Crystal; Case; Method; Remark; ¹⁷O quadrupole coupling constant (C_Q) [MHz]; Quadrupolar asymmetry parameter η_Q
non-crystalline InGaZnO₄; "O atom (bonded to 1 In, 2 Ga and 1 Zn; 2.60 Å from the defect) at an O vacancy holding one H (charge +1; as H on metal; the missing O was bonded to 1 In, 1 Ga and 1 Zn; nearest metals Zn at 2.0 Å, Ga at 2.0 Å, In at 2.5 Å, Ga at 2.7 Å and Ga at 3.1 Å)"; r²SCAN; "such values missed their lab check; a learned potential made the glass"; 3.23; 0.75